the aqueous cleavage of the Ge-Si bond of GeH2(OH)-SiH3 (a cluster model of SiGe) by water, 3 further explicit waters, in pure water, direct path with no adduct by LC-ωPBE-D3(BJ)/SMD//B3LYP-D4 (remark: this method missed its lab check; in ωB97M-V/SMD it lies below a neighboring minimum, so is no barrier from that side) => Gibbs free energy of TS2 (2 H transfers) relative to the separated reactants at 25 °C 155.4 kJ/mol
gas-phase dissociation Ge(NHMe)(NEtMe)⁻ → Ge(NEtMe) + NHMe⁻ by ωB97M-V//ωB97X-D3(BJ) (remark: not checked against measurements; the ion is at best metastable) => ΔE of dissociation at 0 K 2.69 eV
gaseous Mn2(C4H14NSi2)4 (C4H14NSi2 has SMILES C[SiH](C)[N-][SiH](C)C), from the crystal with space group P-1, 1 formula unit per primitive cell by r2SCAN on an unrelaxed geometry taken from a crystal (remark: the crystal's bond lengths may be wrong, to judge by measurements) => energy of the S = 5 state relative to the broken-symmetry S = 0 state 24.0 kJ/mol, energy of the broken-symmetry S = 1 state relative to the broken-symmetry S = 0 state 146.0 kJ/mol, energy of the S = 4 state relative to the broken-symmetry S = 0 state 165 kJ/mol, energy of the S = 3 state relative to the broken-symmetry S = 0 state 218 kJ/mol, energy of the S = 2 state relative to the broken-symmetry S = 0 state 364 kJ/mol, energy of the S = 0 state relative to the broken-symmetry S = 0 state 664 kJ/mol
adsorbate-free Ru(0001), band of the antisymmetric Ru-O stretch of O bonded to three Ru (2 modes per cell) at the reacting site after the step MoO2Cl2 → MoOCl2* + O*, 1.0 nm² surface cell by r2SCAN+rVV10 (remark: the product may have lower forms) => mean bond distance of the stretching bonds 1.987 Å, longitudinal interatomic force constant (Cartesian IFC) of the bond 9.9 eV/Å²
amorphous Al2O3 with 7.2 F per nm², surface Al atom (bonded to 2 F and 2 O; 1.0 Å below the surface's top heavy atom) by r2SCAN ΔSCF on r2SCAN+rVV10 geometries (remark: its lab check passed, but had no case like this; one small patch, and a learned potential made the glass; the surface is metastable, as it has a lower form; its calibration, in a metal, may not carry over) => EB(Al 2p3/2) (E_vac = 0, calibrated to one experimental line) 81.18 eV
amorphous In-Ga-Zn oxide (In:Ga:Zn = 5:1:3), O atom (bonded to 2 In, 1 Ga and 1 Zn; 2.65 Å from the defect) at an O vacancy (charge +2; the missing O was bonded to 3 In; nearest metals In at 2.1 Å, In at 2.4 Å, In at 2.5 Å, Ga at 3.1 Å and Zn at 3.5 Å) by HSE06 on r2SCAN geometries (remark: such values missed their lab check; a learned potential made the glass) => ¹⁷O quadrupole coupling constant (C_Q) 3.13 MHz
O diffusion along the coincidence interface of Rh(111) with Ta-terminated WC-type TaN(0001), 16:13 supercell match, relative rotation 13.9°, with the strain (1.5% and 1.5%) applied to TaN by DFT-r2SCAN (remark: this method missed its lab check; an idealized interface) => Q ∥ [-101] (incl. any defect formation) 2.50 eV, Q ∥ [1-21] (incl. any defect formation) 2.50 eV, change in diffusion activation energy from bulk to boundary (direction of lowest activation energy) 0.97 eV, Qgb − Qv + E_seg (minimum over directions, E_seg < 0 for segregation) -2.72 eV
C in place of one Si atom 3.1 Å below the Si-terminated C54-TiSi2(111) surface, axes a < b < c, C relaxes off the site by rev-vdW-DF2 (remark: this method missed its lab check on pure metals; the clean surface is partly reconstructed) => substitutional incorporation energy (C supplied by gaseous CH4 minus 2 H2, displaced Si going to crystalline Si) 3.60 eV, segregation energy relative to the equivalent site 4.4 Å below the surface (negative if this site is favored) -0.27 eV
aqueous half-reaction [Co(C6H5O7)(H2O)3] + e⁻ ⇌ [Co(C6H5O7)(H2O)3]⁻, ligand, in any protonation state: citrate by ωB97M-V/SMD//B3LYP-D4 with 12 explicit outer waters (remark: the method's mean absolute error on like measurements is 0.19 V) => standard reduction potential vs. SHE 1.20 V
Zn,O-codoped wurtzite AlN with 8.33% of the cation sites occupied by Zn and 8.33% of the anion sites by O, zero stress, one Al44Zn4N44O4 special quasirandom structure (SQS), single-domain by DFT-r2SCAN (remark: not checked against measurements) => e33 1.40 C/m2, e31 -0.53 C/m2, e15 -0.30 C/m2, e31,eff of a substrate-clamped thin film -0.93 C/m2
ZrN [Fm-3m], randomly placed O atoms on N sites, 5.8 per 100 lattice sites, or 12% of the N sites by DFT-PBEsol => closest O···O contact 3.11 Å, closest O···N contact 3.15 Å, closest O···Zr contact 2.27 Å, closest N···N contact 3.18 Å, closest N···Zr contact 2.19 Å, closest Zr···Zr contact 3.08 Å
N2H4 on Cl/Mo(110) at an Cl precoverage of 8.9 atoms/nm², supercell area of 1.12 nm² by rev-vdW-DF2 (remark: the layer rearranges into a higher form than its reference, and a lower one may exist) => net adsorbate charge (Bader partitioning of the electron density) 0.15 e, work function change upon adsorption, ΔΦ -0.16 eV, upper end of the adsorbate's harmonic vibrational spectrum 3331 cm⁻¹